First-principles data

formula; case; functional; remark; result
a-La0.2Al0.2O0.6; Al vacancy defect, avg. over sites; HSE06; "this method missed its lab check; a learned potential made the glass"; "vertical CTL (-2 → -3) vs. VBM 3.15 eV; Ec − E_vert(-2→-3) 2.12 eV"
amorphous SiO2; As on Si's site, mean over sites; HSE06; "this method missed its lab check; a learned potential made the glass; HSE06 spreads holes too much in silica"; "vertical CTL (-1 → 0) vs. VBM 1.99 eV; Ec − E_vert(-1→0) 5.51 eV"
a-Zr0.3333O0.6667; C-on-O substitution, avg. over sites; HSE06; "this method missed its lab check; a learned potential made the glass"; "vertical CTL (0 → +1) vs. VBM 1.66 eV; Ec − E_vert(0→+1) 3.55 eV; vertical CTL (-1 → 0) vs. VBM 1.64 eV; Ec − E_vert(-1→0) 3.57 eV; vertical CTL (-1 → -2) vs. VBM 4.12 eV; Ec − E_vert(-1→-2) 1.09 eV"
a-Al0.5N0.5; Ta-on-Al substitution, avg. over sites; HSE06; "this method missed its lab check in oxides; a learned potential made the glass"; "vertical CTL (+2 → +1) vs. VBM 2.93 eV; Ec − E_vert(+2→+1) 0.62 eV; vertical CTL (+1 → +2) vs. VBM 1.13 eV; Ec − E_vert(+1→+2) 2.39 eV; vertical CTL (+1 → 0) vs. VBM 3.48 eV; Ec − E_vert(+1→0) 0.08 eV"
amorphous Zr2Al2O7; interstitial C, mean over sites; HSE06; "this method missed its lab check; a learned potential made the glass; only 3 of 6 sites gave a value"; "vertical CTL (+3 → +2) vs. VBM 4.28 eV; Ec − E_vert(+3→+2) 0.92 eV; vertical CTL (0 → -1) vs. VBM 5.09 eV; Ec − E_vert(0→-1) 0.26 eV"
amorphous TiO2; Re on Ti's site, mean over sites; HSE06; "this method missed its lab check; a learned potential made the glass; only 1 of 6 sites gave a value"; "vertical CTL (0 → -1) vs. VBM 4.17 eV; Ec − E_vert(0→-1) 0.02 eV"
a-Al0.25Si0.125O0.625; C-on-Si substitution, avg. over sites; HSE06; "this method missed its lab check; a learned potential made the glass; HSE06 spreads holes too much in silica; only 2 of 6 sites gave a value"; "vertical CTL (+1 → 0) vs. VBM 2.91 eV; Ec − E_vert(+1→0) 2.82 eV"
a-Hf0.1667Si0.1667O0.6667; Ce-on-Si substitution, avg. over sites; HSE06; "this method missed its lab check; a learned potential made the glass; only 1 of 6 sites gave a value"; "vertical CTL (0 → +1) vs. VBM -0.35 eV; Ec − E_vert(0→+1) 6.20 eV"
a-Al0.4O0.6; Y-on-Al substitution, avg. over sites; HSE06; "this method missed its lab check; a learned potential made the glass; only 3 of 6 sites gave a value"; "vertical CTL (-1 → 0) vs. VBM 3.63 eV; Ec − E_vert(-1→0) 1.83 eV"
a-Si–N (42.9 at.% Si and 57.1 at.% N); I-on-N substitution, avg. over sites; HSE06; "this method missed its lab check in oxides; a learned potential made the glass; only 2 of 6 sites gave a value"; "vertical CTL (+1 → +2) vs. VBM 0.13 eV; Ec − E_vert(+1→+2) 4.02 eV; vertical CTL (+1 → 0) vs. VBM 2.66 eV; Ec − E_vert(+1→0) 1.48 eV"
a-Hf0.3333O0.6667; Mn-on-Hf substitution, avg. over sites; HSE06; "this method missed its lab check; a learned potential made the glass"; "vertical CTL (-1 → -2) vs. VBM 4.60 eV; Ec − E_vert(-1→-2) 1.02 eV; vertical CTL (-2 → -1) vs. VBM 1.21 eV; Ec − E_vert(-2→-1) 4.40 eV"
a-La0.4O0.6; Ga-on-La substitution, avg. over sites; HSE06; "this method missed its lab check; a learned potential made the glass; only 1 of 5 sites gave a value"; "vertical CTL (+1 → 0) vs. VBM 1.72 eV; Ec − E_vert(+1→0) 3.20 eV"
a-Hf0.1818Si0.1818N0.1818O0.4545; Sn-on-Si substitution, avg. over sites; HSE06; "this method missed its lab check in oxides; a learned potential made the glass"; "vertical CTL (-1 → 0) vs. VBM 1.34 eV; Ec − E_vert(-1→0) 3.05 eV; vertical CTL (-2 → -1) vs. VBM 0.96 eV; Ec − E_vert(-2→-1) 3.38 eV"
a-In0.1429Ga0.1429Zn0.1429O0.5714; W-on-Ga substitution, avg. over sites; HSE06; "this method missed its lab check; a learned potential made the glass; only 3 of 6 sites gave a value"; "vertical CTL (+1 → +2) vs. VBM 1.48 eV; Ec − E_vert(+1→+2) 1.22 eV"
a-Ta0.2857O0.7143; N interstitial, avg. over sites; HSE06; "this method missed its lab check; a learned potential made the glass"; "vertical CTL (-3 → -2) vs. VBM 1.01 eV; Ec − E_vert(-3→-2) 3.87 eV"